{"compound": "Pt2CdGa2", "space_group": "P-3m1, No. 164", "method": "r²SCAN", "density [g/cm³]": 12.10, "mean distance to the nearest neighbour [Å]": 2.520, "lattice constant a [Å]": 4.424, "lattice constant c [Å]": 5.200, "mean distance from the Cd site to its 6 nearest neighbours [Å]": 2.736}
{"compound": "In4P2AsSb", "space_group": "P3m1, No. 156", "method": "r²SCAN", "remark": "without LO-TO splitting", "top optical phonon [cm-1]": 319}
{"compound": "CaCo2Ge2", "space_group": "Fmmm", "method": "GGA-PBEsol", "remark": "doubtful: it relaxed to a cell whose proportions differ from the given one's by over 8%", "volume [Å³/atom]": 15.6}
{"compound": "HfVP", "space_group": "P-62m, No. 189", "method": "HSE", "computed band gap [eV]": 0.00}